Computed values

Cl on the Si site at the tetragonal MoSi2(110)/N-terminated wurtzite AlN(000-1) coincidence interface, area per solute 0.71 nm², supercell with 4:9 surface cells, rotation angle 0.1°, in-plane strains in AlN of -2.8% and -3.1% | DFT (PBEsol) (remark: not checked against measurements; an idealized interface, with no sites tried inside the AlN) | solute binding energy at the most stable site relative to a substitutional site in bulk MoSi2, negative if bound -2.32 eV